Computed values

compound & space group & case & method & remark & result \\
\hline
Zr$_2$TiMo$_3$N$_6$ & P312, No. 149 & O replacing N, on 1 of 18 sublattice sites & GAM & doubtful: the cells may differ in a second way, such as a distortion that only some of them made, so their differences needn't come from the stated change & D(E) averaged from about 0.4 eV below to about 0.4 eV above E$_F$ 0.349 states/eV per atom \\
Mg$_3$Y$_3$CuZnGa & P3, No. 143 & neutral Ga interstitial, 27-atom supercell & HSE06 hybrid DFT & - & D(E) averaged from about 0.4 eV below to about 0.4 eV above E$_F$ 0.455 states/eV per atom \\
IrRh$_2$Al$_8$ & P1, No. 1 & - & DFT-LDA & - & D(E) averaged from about 0.4 eV below to about 0.4 eV above E$_F$ 0.339 states/eV per atom \\
AuAg12In2Sn & P4mm & neutral Ag vacancy (site 8 of 8), 32-atom cell & vdW-DF & - & D(E) averaged from about 0.4 eV below to about 0.4 eV above E$_F$ 0.309 states/eV per atom \\
NbWRuCo$_5$ & Pmm2, No. 25 & neutral Nb-site vacancy, 32-atom supercell & DFT (PBEsol) & - & D(E) averaged from about 0.4 eV below to about 0.4 eV above E$_F$ 1.220 states/eV per atom \\
Au4Ga3Sb3 & P3m1 & - & AM05 & - & D(E) averaged from about 0.4 eV below to about 0.4 eV above E$_F$ 0.361 states/eV per atom \\
Cu$_3$AsS$_4$ & P-43m, No. 215 & Ir replacing Cu, on 1 of 12 sublattice sites & optPBE-vdW & - & D(E) averaged from about 0.4 eV below to about 0.4 eV above E$_F$ 0.379 states/eV per atom \\
Y8GaGe3Te4 & R-3m & neutral Te-on-Y antisite (next to 3 Ge and 3 Te), 32-atom cell & DFT (PBEsol) & - & D(E) averaged from about 0.4 eV below to about 0.4 eV above E$_F$ 0.406 states/eV per atom \\
Ba$_2$TiRuO$_6$ & Fm-3m, No. 225 & neutral Ru-site vacancy, 40-atom supercell & DFT (PBEsol) & doubtful: the average over energy may be far from the value at the Fermi level itself, and can even change the other way & D(E) averaged from about 0.4 eV below to about 0.4 eV above E$_F$ 0.505 states/eV per atom \\
Ta3Ni & Pm-3n & - & DFT-LDA & - & D(E) averaged from about 0.4 eV below to about 0.4 eV above E$_F$ 1.026 states/eV per atom \\
La$_2$Ir & P-3m1, No. 164 & - & HSE06 hybrid DFT & - & D(E) averaged from about 0.4 eV below to about 0.4 eV above E$_F$ 0.629 states/eV per atom \\
PtSbSe & P3m1 & - & r2SCAN meta-GGA & - & D(E) averaged from about 0.4 eV below to about 0.4 eV above E$_F$ 0.414 states/eV per atom \\
Sc6CuTe2 & P-62m & - & DFT-LDA & - & D(E) averaged from about 0.4 eV below to about 0.4 eV above E$_F$ 1.188 states/eV per atom \\
Zr10IrSb5 & C2 & Sc substituting for Zr (site 4 of 6), 1 in 20 & BEEF-vdW & - & D(E) averaged from about 0.4 eV below to about 0.4 eV above E$_F$ 0.849 states/eV per atom \\
NiCoRuSi2 & Pmma & - & mBEEF & - & D(E) averaged from about 0.4 eV below to about 0.4 eV above E$_F$ 0.439 states/eV per atom \\
Chevrel-phase YMo6S8 & R-3 & neutral Y-on-Mo antisite, 30-atom cell & HSE06 hybrid DFT & doubtful: the average over energy may be far from the value at the Fermi level itself, and can even change the other way & D(E) averaged from about 0.4 eV below to about 0.4 eV above E$_F$ 0.133 states/eV per atom \\
NpOSe & P4/nmm, No. 129 & neutral Np-site vacancy, 24-atom supercell & DFT (PBEsol) & doubtful & D(E) averaged from about 0.4 eV below to about 0.4 eV above E$_F$ 1.502 states/eV per atom; spin polarization near E$_F$ 89.83 % \\
Pb2TiNbO6 & Fm-3m & Al substituting for Pb, 1 in 8 & r2SCAN meta-GGA & - & D(E) averaged from about 0.4 eV below to about 0.4 eV above E$_F$ 0.206 states/eV per atom \\
Sc$_4$NiCu$_2$Ga & R-3m, No. 166 & - & r2SCAN meta-GGA & - & D(E) averaged from about 0.4 eV below to about 0.4 eV above E$_F$ 0.646 states/eV per atom \\
TiRu$_3$P$_2$ & Pmc2$_1$, No. 26 & - & HISS & - & D(E) averaged from about 0.4 eV below to about 0.4 eV above E$_F$ 0.129 states/eV per atom \\
Sc$_3$PdO & Cmcm, No. 63 & S replacing O, on 1 of 6 sublattice sites & r2SCAN meta-GGA & - & D(E) averaged from about 0.4 eV below to about 0.4 eV above E$_F$ 0.767 states/eV per atom \\
Pd$_2$Zn$_3$ & R-3m, No. 166 & Hg replacing Zn (next to 6 Pd and 8 Zn), on 1 of 21 sublattice sites & AM05 & doubtful & D(E) averaged from about 0.4 eV below to about 0.4 eV above E$_F$ 0.227 states/eV per atom \\
CaAuAl$_4$Ge$_2$ & R-3m, No. 166 & In replacing Al (next to 1 Au and 3 Ge), on 1 of 16 sublattice sites & r2SCAN+SOC & - & D(E) averaged from about 0.4 eV below to about 0.4 eV above E$_F$ 0.194 states/eV per atom \\
PtPdTe$_3$S & - & sheet & HSE12s & - & D(E) averaged from about 0.4 eV below to about 0.4 eV above E$_F$ 0.392 states/eV per atom \\